First-principles data

We ran r²SCAN on tetragonal barium titanium oxide in I4/m, #87 and found that its density is 5.074 g/cm³, its mean distance to the nearest neighbour is 1.977 Å, its lattice constant a is 12.60 Å, its lattice constant c is 3.847 Å and its mean distance from the Ba site to its 5 nearest neighbours is 2.638 Å. As measured, BaTiO3 (tetragonal, P4mm) has a density of 5.9988 g/cm³ (single crystal, 298 K).